Calculated properties

| crystal | symmetry | case | theory | maximum first-shell C–neighbour separation r_max [Å] | mean lateral strain ε_lat [%] |
|---|---|---|---|---|---|
| CN | No. 58 | +0.5% uniaxial strain parallel to [010] | HSE06 | 1.588 | -0.086 |